First-principles data

Within rev-vdW-DF2, one chlorine atom incorporated substitutionally on the silicon sublattice of TiSi2 (C54 phase) 4.6 Å below the Si/Ti-terminated (131) surface (lattice parameters a < b < c) is found to have a height of Cl above the clean surface's top atoms of -4.53 Å, a displacement of Cl from the lattice site of 0.06 Å, a distance from Cl to the nearest Ti of 2.49 Å, a distance from Cl to the nearest Si of 2.79 Å, a Bader charge of Cl of -0.80 e and a largest displacement of a host atom of 0.38 Å.
Within rev-vdW-DF2, Cl in place of one Mo atom 2.4 Å below the Si-terminated Mo3Si(110) surface (remark: metastable, as a structure with a displaced host atom lies over 1 eV lower) is found to have a height of Cl above the clean surface's top atoms of -2.00 Å, a displacement of Cl from the lattice site of 0.62 Å, a distance from Cl to the nearest Mo of 2.30 Å, a distance from Cl to the nearest Si of 2.41 Å, a Bader charge of Cl of -0.75 e and a largest displacement of a host atom of 0.23 Å.
the Cl_Si defect 2.1 Å beneath the Sc-terminated (010) surface of ScSi (axes c < a < b) was studied in rev-vdW-DF2 (remark: run without spin, though it may be magnetic), where its height of Cl above the clean surface's top atoms equals -2.65 Å, its displacement of Cl from the lattice site equals 0.58 Å, its distance from Cl to the nearest Sc equals 2.38 Å, its Bader charge of Cl equals -0.98 e and its largest displacement of a host atom equals 0.23 Å.
Cl substituting for one Si atom at a depth of 1.4 Å in Si-terminated NiSi2(111) (Cl does not stay on-site when relaxed) was studied in rev-vdW-DF2 (remark: metastable, as the impurity lies over 1 eV lower away from the site), where its height of Cl above the clean surface's top atoms equals -0.33 Å, its displacement of Cl from the lattice site equals 1.11 Å, its distance from Cl to the nearest Ni equals 2.30 Å, its distance from Cl to the nearest Si equals 2.60 Å, its Bader charge of Cl equals -0.57 e and its largest displacement of a host atom equals 0.40 Å.
Cl in place of one Ru atom 0.7 Å below the Ru(10-10) surface (Cl relaxes off the site) was studied in rev-vdW-DF2, where its height of Cl above the clean surface's top atoms equals 1.18 Å, its displacement of Cl from the lattice site equals 1.93 Å, its distance from Cl to the nearest Ru equals 2.43 Å, its Bader charge of Cl equals -0.48 e and its largest displacement of a host atom equals 0.06 Å.
Within rev-vdW-DF2, one chlorine atom incorporated on the titanium sublattice of Ti5Si3 at 0.2 Å below the Si/Ti-terminated (0001) face (Cl does not stay on-site when relaxed) is found to have a height of Cl above the clean surface's top atoms of 1.46 Å, a displacement of Cl from the lattice site of 2.26 Å, a distance from Cl to the nearest Ti of 2.43 Å, a Bader charge of Cl of -0.66 e and a largest displacement of a host atom of 0.39 Å.
Cl in place of one Nb atom 3.3 Å below the Si-terminated NbSi2(10-12) surface (Cl relaxes off the site) was studied in rev-vdW-DF2 (remark: a host atom moved far off its site; metastable, as a structure with a displaced host atom lies lower), where its height of Cl above the clean surface's top atoms equals -2.54 Å, its displacement of Cl from the lattice site equals 1.17 Å, its distance from Cl to the nearest Si equals 2.40 Å, its distance from Cl to the nearest Nb equals 2.56 Å, its Bader charge of Cl equals -0.74 e and its largest displacement of a host atom equals 1.39 Å.
a single chlorine atom substituted into the rhodium lattice 3.7 Å beneath the (100) face was studied in rev-vdW-DF2, where its height of Cl above the clean surface's top atoms equals -3.28 Å, its displacement of Cl from the lattice site equals 0.45 Å, its distance from Cl to the nearest Rh equals 2.46 Å, its Bader charge of Cl equals -0.35 e and its largest displacement of a host atom equals 0.08 Å.
Within rev-vdW-DF2, Cl in place of one Mo atom in the top plane of the Mo(100) surface (Cl relaxes off the site) (remark: run without spin, though it may be magnetic; metastable, as the impurity lies lower away from the site) is found to have a height of Cl above the clean surface's top atoms of 0.70 Å, a displacement of Cl from the lattice site of 1.44 Å, a distance from Cl to the nearest Mo of 2.48 Å, a Bader charge of Cl of -0.63 e and a largest displacement of a host atom of 0.35 Å.
a single Cl-for-W substitution 5.1 Å under the terminating Si plane of tetragonal WSi2(112) (Cl does not stay on-site when relaxed) was studied in rev-vdW-DF2, where its height of Cl above the clean surface's top atoms equals -5.42 Å, its displacement of Cl from the lattice site equals 0.82 Å, its distance from Cl to the nearest Si equals 2.11 Å, its Bader charge of Cl equals -1.01 e and its largest displacement of a host atom equals 0.28 Å.
one chlorine atom incorporated on the silicon sublattice of NiSi at 4.9 Å below the Ni/Si-terminated (111) face (cell edges b₀ < a₀ < c₀) was studied in rev-vdW-DF2, where its height of Cl above the clean surface's top atoms equals -4.96 Å, its displacement of Cl from the lattice site equals 0.15 Å, its distance from Cl to the nearest Ni equals 2.26 Å, its Bader charge of Cl equals -0.51 e and its largest displacement of a host atom equals 0.16 Å.
Cl in place of one Ni atom 4.0 Å below the ferromagnetic Ni(111) surface was studied in rev-vdW-DF2, where its height of Cl above the clean surface's top atoms equals -3.81 Å, its displacement of Cl from the lattice site equals 0.36 Å, its distance from Cl to the nearest Ni equals 2.28 Å, its Bader charge of Cl equals -0.48 e, its change in the slab's magnetic moment equals -0.9 μB and its largest displacement of a host atom equals 0.14 Å.